Simulation summary

compound  space group  functional  result
GaSiSe  R-3m  r2SCAN+rVV10  average volume per atom 23.2 A^3/atom
AgAc3SiSe7  P6_3, No. 173  r2SCAN+rVV10  energy gain upon hole self-trapping 0.04 eV; hole polaron level depth (ε_pol − E_VBM) 0.35 eV
lithium calcium tin telluride (Li2CaSn2Te4)  R-3m, No. 166  HSE06  theoretical E_g (direct) 1.58 eV
calcium cobalt carbide (CaCoC2)  Amm2, No. 38  r2SCAN  total magnetic moment per atom 0.00 Bohr magnetons per atom
W6OsTiBa16O40  P1, No. 1  HSE06  average volume per atom 15.4 A^3/atom
Sn3GaNi4TaHf3  P-42m, No. 111  r2SCAN  total magnetic moment per atom 0.00 Bohr magnetons per atom
zinc iron oxide (ZnFe2O4)  Fd-3m, No. 227  PBEsol  total magnetic moment per atom 0.29 Bohr magnetons per atom
Sn2TlNaK2O6  Cm, No. 8  HSE06  theoretical bandgap 3.50 eV
Cs2C2O4(100) surface  P2_1/c, No. 14  r2SCAN+rVV10  surface energy γ 0.32 J m-2
CsNaBa2Hg2Se2S2F2  C2/m  r2SCAN+rVV10  average volume per atom 25.5 A^3/atom
Li2Y3CoC3  P42/mmc  r2SCAN  total magnetic moment per atom 0.00 Bohr magnetons per atom
Cu-Au compound Cu2Au13  P-1, No. 2  r2SCAN  enthalpy of formation -0.01 eV atom⁻¹
CsRbNi9In11  P-3m1  r2SCAN+rVV10  elongation of the crystal's equilibrium form 1; flatness of the equilibrium crystal habit 9.26; percentage area of the main crystallographic form in the equilibrium habit 83 %; weighted surface energy of the Wulff shape 0.28 J m-2; sphericity (Wulff construction) 0.46
titanium sulfide (Ti5S2)  I4/mmm, No. 139  r2SCAN+rVV10  theoretical bandgap 0.00 eV
mercury cadmium zinc sulfide (Hg2CdZnS4)  Cm, No. 8  r2SCAN  electronic dielectric permittivity ε_el (r2SCAN meta-GGA) 7.66
GaSe2  P-1  HSE06  theoretical bandgap 1.34 eV